| compound | space group | system | measured | method | remark | result |
|---|---|---|---|---|---|---|
| trigonal lithium fluoride (Li2F) | P-3m1 | (11-20) slab, 4.3 Å film | - | PBEsol | - | surface energy γ 0.6 J m-2 |
| Y2Ni2BiSb | R3m | - | - | PBEsol | - | lattice constant a 4.475 angstrom; cell length c 21.94 angstrom; density 8.196 g/cc; average nearest-neighbor distance ⟨dNN⟩ 2.705 angstrom; minimum interatomic distance 2.676 angstrom |
| monoclinic Bi4SSeTe4 | C2/m | 2D sheet, 2 layers | - | LDA | - | CBM depth below vacuum 4.8 eV |
| monoclinic magnesium tin oxide (MgSnO2) | P21/m | (010) slab, 5.3 Å film | - | HSE06@PBE | - | ionization potential (IP) 5.2 eV |
| zinc-blende Si0.5Ge0.5 | - | - | - | PBE | - | volume 22 Å^3/atom |
| tetragonal manganese chromium oxide (MnCr2O4) | I41md | Sn on the Cr site, 1 in 8 | - | vdW-DF-cx | doubtful: the moment doesn't fit the electron count, so bands are partly filled on this k-mesh | net μ_spin per cell 3.377 Bohr magnetons; largest local spin magnetic moment μ_spin 4.224 Bohr magnetons |
| wolframite-type MgWO4 | P2/c | - | formation enthalpy = -345.2 kcal/mol (298 K) | PBEsol | doubtful: it includes the strain energy of another functional's geometry | formation enthalpy -2.6 eV atom⁻¹ |
| rhombohedral ordered Hf0.5Zr0.5C | R-3m | neutral C monovacancy, 28-atom cell | - | WC | - | electronic density of states near the Fermi level (within about 0.4 eV) 0.200 states/eV per atom |
| orthorhombic intermetallic TaW | Cmme | - | - | PBEsol | - | theoretical energy band gap 0.0 eV |
| NbSSe | - | Ta on the Nb site in a sheet, under +1% of biaxial strain in its plane, 14.3% Ta | - | PBE | doubtful | workfunction 5.7 eV |
| Ge4Te3Se | - | sheet | - | SCAN | doubtful: it includes the strain energy of another functional's geometry | formation enthalpy 0.0 eV atom⁻¹ |
| cubic Ba6N2AsP | Fm-3m | - | - | vdW-DF-cx | - | highest Γ-point phonon frequency of the simulation cell 389.1 cm⁻¹ |
| orthorhombic ordered Zr0.25Ti0.75Si2 | Amm2 | neutral Zr-on-Ti antisite (site 1 of 2), 36-atom cell, from the pure elements | - | PBE | - | formation energy E_f -0.2 eV |
| trigonal GaAlNP(11-20) surface | P3m1 | 10.6 Å film | - | HSE06 | - | ionization potential (IP) 5.5 eV |
| monoclinic magnesium vanadium fluoride (MgVF5) | C2/c | - | - | PBEsol | - | largest local spin magnetic moment μ_spin 1.813 Bohr magnetons |
| η-Hf3N2(11-20) surface | R-3m | 6.4 Å film | - | PBE | - | workfunction 3.3 eV |
| rutile-type RuO2(001) surface | - | 4.6 Å film | - | optB88-vdW | - | electronic density of states near the Fermi level (within about 0.2 eV) 0.759 states/eV per atom |
| Pt | Fm-3m | (001) surface, 15.6 Å film | - | PBEsol | doubtful | electronic density of states near the Fermi level (within about 0.2 eV) 1.832 states/eV per atom |
| norsethite BaMgC2O6(11-20) surface | R-3m | 10.1 Å film | - | HSE06@PBE | - | ionization potential (IP) 7.9 eV |
| tetragonal ordered In0.5Ga0.5N | P-4m2 | neutral N-on-Ga antisite, 32-atom cell, from the pure elements | - | MACE-MPA-0 (machine-learned potential) | - | formation energy E_f 6.3 eV |
| Mg2Cd2Se3Te | P3m1 | neutral Cd vacancy (next to 4 Se), 32-atom cell | - | r2SCAN+D4 | doubtful: the moment doesn't fit the electron count, so bands are partly filled on this k-mesh | net μ_spin per cell 1.548 Bohr magnetons; largest local spin magnetic moment μ_spin 0.241 Bohr magnetons |
| Al2NP | P3m1 | (11-20) surface, 6.9 Å film | - | PBE | - | CBM depth below vacuum 3.7 eV |
| InGaAsSb | P3m1 | (11-20) surface, 4.4 Å film | - | PBE | - | CBM depth below vacuum 3.7 eV |
| iron telluride (FeTe2) | - | thin (010)-oriented layer, about 9 Å thick, with Se for the outermost Te | - | PBEsol | - | magnetic moment 0.3 μB per atom |